{"formula": "Ti6Si2C", "sg": "P4/mmm, No. 123", "xc": "LDA", "density of states within about 0.2 eV of the Fermi level [states/eV per atom]": 1.132}
{"formula": "TiTaCr4", "sg": "F-43m, No. 216", "case": "-1% isotropic strain within the (110) plane", "xc": "r2SCAN+rVV10", "volume [Å³/atom]": 13}